DFT results

According to DFT (PBE), ZrWSi2(010) (Pmc2_1, #26) (t_film = 10.0 Å) has a surface energy of 1.94 J m⁻². According to revPBE, W2NbTaS8 (P1, #1) has a theoretical bandgap of 0.00 eV. According to DFT (PBE), the point defect Ge_Sb (site 1 of 4) in AlGa3Sb4 (P3m1, #156) (substituted fraction x = 1/16) has a theoretical energy gap between occupied and unoccupied states of 0.000 eV. According to DFT (PBE), Hg substituting for In in Sc3InN4 (Cmmm) (1 in 4) (remark: doubtful: it includes the strain energy of another functional's geometry) has a substitution energy of 3.10 eV. According to DFT (PBE), MoWGe2Si2(100) (C2/m, #12) (t_film = 12.1 Å) has a DOS within ~0.2 eV of EF of 0.609 states/eV per atom. Experimentally, TiO2 (anatase, I41/amd) has an ionisation energy of 7.3 eV (valence band maximum relative to vacuum). At the PBEsol+U level, the (100) surface of TiO2(B) (C2/m) (5.8 Å film) shows an ionisation energy of 7.76 eV. According to DFT (PBEsol), Mn2CaGe2(100) (I4/mmm, #139) (t_film = 3.9 Å) has a magnetization M of 1.26 Bohr magnetons per atom. According to DFT (PBE), Ni2Rb3KO4 (Amm2, #38) has a largest single-site spin moment (m_max) of 1.181 μB. At the DFT (LDA) level, a 2D sheet of GeSiO3 (R-3, #148) (N = 2 layers) shows an ionisation energy of 5.67 eV. According to DFT (LDA), Sn14GeC (F-43m) has an atomic volume of 30.3 Å³/atom. At the DFT (PBEsol) level, PbSi2CGe2 (Cm, #8) shows a DOS within ~0.4 eV of EF of 0.244 states/eV per atom. At the optB88-vdW level, the point defect Co_Ru in orthorhombic ruthenium diboride (substituted fraction x = 1/16) (remark: doubtful: it includes the strain energy of another functional's geometry) shows a substitution energy of 0.69 eV.